PBE0-D3(BJ)/SMD//B3LYP-D4 predicts that the SiH2(SiH3)-H + H2O2 reaction (aqueous Si-H oxidation, cluster model of Si) (oxidation in a single elementary step, 1 molar etchant, 3 more waters included explicitly) (remark: this method missed its lab check) has a Gibbs energy barrier at 25 °C (largest rise from the reactants or any minimum reached first) of 132.1 kJ/mol and a log10 of the Eyring rate per bond in s⁻¹ (25 °C, 1 mol/L of etchant) of -10.4.

HSE06-D3//r2SCAN+rVV10 gives atomic Cl on the unpassivated (-111) facet of m-HfO2 (coverage of 0.76 nm⁻²) (remark: not checked against measurements) an adsorption energy (negative if bound) of -1.58 eV and an adsorption energy (against half a free Cl2 molecule) of -0.27 eV.

r2SCAN+rVV10 predicts that polar orthorhombic ZrO2 containing Ge on 3.12% of cation sites and uncompensated V_O on 1.56% of O sites (zero external stress, single Zr31GeO63 SQS cell, concerted ferroelectric switching by O migration across the cation layers via Pbcm) (remark: not checked against measurements) has a switching barrier of 125.7 meV per formula unit, an energy of the reversed state relative to the start, with the dopants left in place of 0.0 meV per formula unit and a spontaneous polarization (half the charge switched along c) of 68.4 μC/cm².

r2SCAN+rVV10 gives tetrakis(dimethylamido)hafnium adsorbed on a full inhibitor layer of trimethoxy(propyl)silane (bound by Si(nPr)(OMe)3 → SiC6H15O3* + ½ H2; 1.8 per nm²), less one molecule per cell, on Pt(111) (clean surface) (1.67 nm² of surface per supercell) a shortest distance from the molecule's N to the surface's Pt of 2.09 Å, a shortest distance from the molecule's Hf to the surface's Pt of 2.77 Å, a height of the precursor's Hf above the undisturbed layer's top heavy atom of -2.9 Å and a net Bader charge of the adsorbed molecule of 0.60 e.